Simulation summary

According to DFT-r2SCAN, H interstitial in amorphous In-Ga-Zn-O (In:Ga:Zn = 2:3:1) (charge +1, as a hydroxyl whose O is bonded to Zn at 1.97 Å, In at 2.14 Å, In at 2.55 Å, with the next O 2.01 Å from H) (remark: a learned potential made the glass; this method's wavenumbers just missed their lab check) has a harmonic O-H stretch wavenumber of 3578 cm-1, a O-H bond length of 0.974 Å and a Bader charge of H of 0.61 e. At the RPBE//rev-vdW-DF2 level, the surface reaction SiCl2CH3(ad) → CH3(ad) + SiCl2(ad) on Si-terminated MoSi2(10-11) (hexagonal phase) shows an activation barrier from the adsorbed reactant of 0.97 eV. At the PBEsol on HSE06 geometries level, hydrogen at an interstitial site next to hydrogen at an interstitial site (H_i–H_i) in monoclinic HfO2 [P2_1/c, monoclinic] (charge -1, spin 1/2, about Ci symmetry, nucleus: O with 4 Hf at 2.10 to 2.26 Å and 1 H at 2.37 Å, 2.37 Å from the atom with the most spin, mean of 2 alike) (remark: this charge is never the stable one) shows an isotropic ¹⁷O hyperfine coupling a of -9.36 MHz, an axial ¹⁷O hyperfine coupling b (A∥ = a + 2b) of -3.48 MHz, a quadrupole coupling eQVzz/h of ¹⁷O of -0.86 MHz and a net spin on the atom (in its Voronoi cell) of 0.028 electrons. According to HSE06 on r2SCAN geometries, an O atom (bonded to 2 Ga and 1 Zn; 3.55 Å from the defect) at an O vacancy holding one H (charge +1; as H on metal; the missing O was bonded to 1 Ga and 2 Zn; nearest metals Zn at 1.9 Å, Zn at 2.1 Å, Ga at 2.1 Å, Zn at 2.8 Å and In at 3.3 Å) in InGaZnO4 (amorphous) (remark: such values missed their lab check; a learned potential made the glass; includes a lasting rearrangement of the glass) has a quadrupole coupling C_Q of ¹⁷O of 2.73 MHz.